With PBE+D3(BJ), we obtain for MoPI [P6₃mc, No. 186] a lattice constant a of 3.335 Å and a lattice constant c of 12.39 Å.

Calculations on the zinc germanium nitride (112̄0) surface [R3m, No. 160] (thickness t = 6.4 Å) with PBE yield an electron affinity of 4.9 eV.

With PBEsol, we obtain for cubic Mn₃Ga [Fm3̄m, No. 225] (remark: not the ground state) a lattice constant a of 5.650 Å, a density of 8.639 g/cm³, a mean distance to the nearest neighbour of 2.446 Å and a shortest distance between two atoms of 2.446 Å. In experiments on Mn3Ga (D0_3, Fm-3m), a = 5.91 Å (cubic, out-of-plane parameter, film on V (001)). In experiments on Mn3Ga (tetragonal, I4/mmm), the density is 7184 kg/m³ (300 K, from X-ray cell).

Calculations on SiGeN₂O [Cc, No. 9] with PBEsol yield a density of 3.729 g/cm³, a mean distance to the nearest neighbour of 1.699 Å, a lattice constant a of 9.148 Å, a lattice constant b of 5.646 Å, a lattice constant c of 4.991 Å and a β of the conventional cell of 90.69 °.

Calculations on a sheet of As4P3Br3 with HSE06 (remark: doubtful) yield an electron affinity of 4.3 eV.

With rev-vdW-DF2, we obtain for GeBi₂S₂Te₂ [R3m, No. 160] an energy of formation of -0.3 eV per atom.

With PET-OMAD-S (machine-learned potential), we obtain for the ordered Si₀.₅Ge₀.₂₅Sn₀.₂₅ (112̄0) surface [R3m, No. 160] (6.1 Å film with H-terminated surfaces) a surface energy relative to the bulk and H2 molecules of 0.206 J/m².

Calculations on the CoPdGe₂ (100) surface [P2₁, No. 4] (thickness t = 4.8 Å) with SevenNet-l3i5 (machine-learned potential) yield a surface energy of 0.6 J/m².